Al2S3 (R-3), neutral Al vacancy (V_Al) (site 2 of 3), aluminum-rich, 70 atoms/cell / r2SCAN+D3(BJ)-ATM (remark: doubtful: it includes the strain energy of another functional's geometry) / ΔEf: 6.86 eV
Ga4BP4Sb, (11-20)-oriented slab, with a thickness of about 8 Å, orientation given in the ordered crystal's own axes / MS-PBEl / ionization potential (IP): 4.76 eV
Mn6FeCo5(001) slab (Immm), 17.8 Å thin film / r²SCAN / density of states within about 0.2 eV of the Fermi energy: 0.774 states/eV per atom / DOS spin polarization near EF: 28.74 % / highest spin moment of any atom: 3.736 μ_B
V3CrMoAl (I4/mmm) / AM05 (remark: doubtful: it includes the strain energy of another functional's geometry) / ΔEf: -0.12 eV atom⁻¹